Simulation summary

PBE+D3(BJ) predicts that P substituting for Se (P_Se) (site 1 of 3) in trigonal ordered GeS0.5Se1.5 (space group P3m1) (1-in-12 replacement) has a ΔE_sub of 1.25 eV.
SevenNet-l3i5 (machine-learned potential) predicts that Ga substituting for Sn (Ga_Sn) in hexagonal intermetallic Mn3Sn (space group P63/mmc) (1-in-6 replacement) has a ΔE_sub of -0.50 eV.
DFT (PBEsol) predicts that Ta substituting for W (Ta_W) in hexagonal CSTiW (space group P-6m2) (1-in-8 replacement) has a ΔE_sub of -1.55 eV.
vdW-DF-cx gives Sn substituting for Bi (Sn_Bi) in trigonal BiGaIn2P2 (space group P3m1) (1-in-4 replacement) (remark: doubtful: it includes the strain energy of another functional's geometry) a ΔE_sub of -0.12 eV.
r2SCAN+rVV10 gives Cl substituting for S (Cl_S) in rhombohedral CNb2S2 (space group R-3m) (1-in-14 replacement) (remark: doubtful: it includes the strain energy of another functional's geometry) a ΔE_sub of -0.61 eV.
SevenNet-0 (machine-learned potential) gives In substituting for Cd in CdHgSeTe (space group P3m1) (1 in 9) a ΔE_sub of -0.03 eV.
PET-MAD-S 1.6 (machine-learned potential) predicts that P substituting for S (P_S) (site 1 of 3) in trigonal MoS3SeTa (space group P3m1) (1-in-12 replacement) (remark: doubtful: it includes the strain energy of another functional's geometry) has a ΔE_sub of 1.95 eV.
MACE-MPA-0 (machine-learned potential) predicts that S substituting for P (S_P) in trigonal As2In6P3Sb (space group P31m) (1-in-9 replacement) has a ΔE_sub of -0.32 eV.
PET-OMat-S (machine-learned potential) predicts that Cu substituting for Pd (Cu_Pd) in tetragonal PdCoSi4 (palladium cobalt silicide) (space group P4/mmm) (1-in-4 replacement) has a ΔE_sub of 1.20 eV.
PET-OMat-S (machine-learned potential) predicts that Pd substituting for Ag (Pd_Ag) in cubic intermetallic SmAgCu4 (space group F-43m) (1-in-4 replacement) (remark: not the ground state) has a ΔE_sub of -0.72 eV.
PET-OMat-S (machine-learned potential) gives Pd substituting for Cu (Pd_Cu) (12-fold site) in tetragonal dicopper antimonide (space group P4/nmm) (1-in-16 replacement) a ΔE_sub of -0.78 eV.
r2SCAN meta-GGA gives O substituting for N (O_N) (next to 2 Hf and 4 Ti) in triclinic HfTi5N6 (hafnium titanium nitride) (space group P-1) (1-in-12 replacement) (remark: doubtful: it includes the strain energy of another functional's geometry) a ΔE_sub of -1.51 eV.
PET-MAD-S 1.6 (machine-learned potential) gives As substituting for S (As_S) in trigonal SSeW (space group P-3m1) (biaxially strained by +1.5% in the ordered crystal's own (0001) plane, 1 out of 8) (remark: doubtful: it includes the strain energy of another functional's geometry) a ΔE_sub of 1.72 eV.
DFT (PBEsol) gives Sn substituting for P (Sn_P) (next to 3 Al and 1 Ga) in rhombohedral ordered Ga0.5Al0.5P (space group R3m) (in-plane biaxial strain of +4.5%, (0001) orientation (pseudocubic {111}), 1-in-14 substitution) a ΔE_sub of 2.33 eV.
PET-OMat-S (machine-learned potential) gives Pb substituting for Mo (Pb_Mo) in monoclinic intermetallic TiMoAl6 (space group C2/m) (1-in-6 replacement) a ΔE_sub of 4.00 eV.
DFT (PBE) predicts that Hf substituting for Zr (Hf_Zr) in orthorhombic ordered Zr0.5Ti0.5Si2 (space group F222) (1-in-6 replacement) has a ΔE_sub of 0.12 eV.